Within r²SCAN, cubic ScTaOs2 intermetallic in Fm-3m, cubic is found to have a heat of formation of -0.6 eV atom⁻¹.

tetragonal Tl2IBr in P4/mmm, tetragonal was studied in r2SCAN+rVV10, where its conduction-band effective mass equals 0.39 m_0.

Within r²SCAN, triclinic SnSiF6 in P1, triclinic is found to have a largest squared coupling factor of the longitudinal thickness mode of 40.3 %, a maximum longitudinal piezoelectric stress coefficient of 2.00 C m⁻² and a max. thickness-shear k² of 47.0 %.

Within r²SCAN, SrTlIn in P63mc is found to have a spectral width of the hyperbolic region of 0.00 eV, a C* (CIE L*C*h) of 3, a L* value of 87, an a* (CIE 1976 L*a*b*) of -1, a b* color value (+ yellow, − blue) of 3 and a lowest plasma energy E_p over electric-field directions of 1.54 eV.

tetragonal Zr4PdCd intermetallic in P4/mmm, tetragonal was studied in r²SCAN, where its heat of formation equals -0.3 eV atom⁻¹.

Within r2SCAN+rVV10, trigonal lithium chromium sulfide LiCrS2 in P-3m1, trigonal is found to have a calculated bandgap of 1.8 eV.

Within r²SCAN, hexagonal erbium aluminum oxide ErAlO3 in P6_3/mmc, hexagonal (remark: 4f moments left out) is found to have a net magnetic moment μ of 0.0 μB per atom.

Within PET-OMAD, anharmonic (SCPH), on a structure that the potential relaxed and DFT didn't, HgAl2Te4 in I-4 (temperature: 300) is found to have a minimum static SCPH frequency in the supercell at 300 K with a machine-learning interatomic potential of 23 cm⁻¹, a static ω of the softest cell-doubling phonon (T = 300 K, SCPH, ML potential) of 28 cm⁻¹, a static SCPH frequency of the lowest zone-center optical mode (when polar) at 300 K using an MLIP of 38 cm⁻¹, a σ^A(300 K) from SCPH using an ML potential of 0.25, a SCPH phonon free energy at 300 K using a machine learning interatomic potential of -49.5 meV atom⁻¹ and a temperature above which the structure is dynamically stable by SCPH with a machine-learning interatomic potential of 0.0 K.

Within at 0 K, r2SCAN, trigonal Pb3Nb6Si4O26 in P31m, trigonal is found to have a max. clamped EO coefficient r_ij of 35.83 pm/V, a n³r^S in the optimum orientation of 363.6 pm/V and a maximum ratio of clamped n³r to the dielectric constant in the field direction of 13.03 pm/V.

triclinic indium gallium selenide InGa3Se6 in P1, triclinic was studied in r²SCAN, where its calculated direct band gap equals 1.44 eV.

rhombohedral CoCO3 in R-3c, rhombohedral was studied in r2SCAN+U, where its maximum local magnetic moment equals 2.64 μ_B, its saturation magnetization equals 0.00 T and its energetic preference for ferromagnetism over the lowest-lying alternative ordering equals -6 meV per magnetic atom. Experiment gives it a saturation magnetisation of 0.0603 T (in the basal plane, spontaneous weak ferromagnetic moment of canted antiferromagnet, not sublattice saturation).

Within r²SCAN, hexagonal titanium beryllium boride TiBeB in P6_3/mmc, hexagonal (ISPIN = 1) is found to have a heat of formation of -0.6 eV atom⁻¹.

Within r2SCAN+rVV10, tetragonal lead aluminum iodide PbAlI5 in P4/n, tetragonal is found to have a mean atomic volume of 42 Å³ per atom.

Within r2SCAN, averaged at 300 K, 2H-MoSeS in P63mc is found to have a direction-averaged hole mass of 0.95 m_0.

monoclinic W(PO4)N in Cc, monoclinic was studied in TASK, where its calculated bandgap equals 2.6 eV.

Within r²SCAN, MgRhH in P4/mmm is found to have a theoretical density of 6.46 g/cm^3, a formation energy with respect to competing phases of -30 meV atom⁻¹, a cohesive energy of 3.62 eV atom⁻¹ and a DOS at E_F of 0.24 per eV per atom.

Er3CuSiS7 in P63 was studied in r²SCAN, where its static k value equals 15.

Within r²SCAN, tetragonal potassium iron selenide KFeSe2 in I-4m2, tetragonal is found to have a VB1–VB2 splitting at the VBM of 0.83 eV.

Within r2SCAN+rVV10, rhombohedral barium lead selenide BaPbSe2 in R-3m, rhombohedral is found to have an electron density-of-states effective mass of 0.31 m_0, an electron effective mass in the lightest direction of 0.21 m_0, a largest principal value of the conduction-band effective mass tensor of 0.81 m_0, an interband spacing to the next-higher band at the electron band edge of 1.22 eV, a density of states effective mass of holes m_dh of 0.60 m_0 and a hole effective mass in the lightest direction of 0.53 m_0.

InGa2Se3 in Cm was studied in r²SCAN, where its calculated direct band gap equals 1.27 eV.

rhombohedral bismuth gallium oxide BiGaO3 in R3c, rhombohedral was studied in r2SCAN, for one domain at 0 K, where its unsigned longitudinal piezoelectric modulus d in the c direction equals 16.7 pC/N.

Within r2SCAN with spin-orbit coupling, hexagonal PbInSeI in P6_3mc, hexagonal is found to have a valence-band-edge spin splitting calculated with r²SCAN of 14 meV, a r2SCAN Rashba coefficient α_R at the valence band maximum of 0.63 eV Å, a uniaxial share of the spin texture around the valence band maximum, calculated with r2SCAN of 50 %, an overall single-axis fraction of the VBM spin texture (r2SCAN) of 50 % and a r2SCAN spin splitting at the conduction band minimum of 28 meV.

Within r²SCAN, TlLaF4 in P4/mmm is found to have a static k value of 14.

Within r²SCAN, hexagonal lithium barium calcium arsenide Li4Ba3CaAs4 in P6_3/mmc, hexagonal is found to have a calculated bandgap of 1.1 eV.